Simulation summary

Zn2HgBiI3 [Pm] by DFT-HSE06 (remark: doubtful: it includes the strain energy of another functional's geometry) -> energy of mixing from Hg3BiI3 and Zn3BiI3 in the Pm structure -12.33 meV/atom
Ca2Pd2Cu4P5 [I4/mmm] by DFT-r2SCAN -> density of states within about 0.4 eV of the Fermi level 0.278 states/eV per atom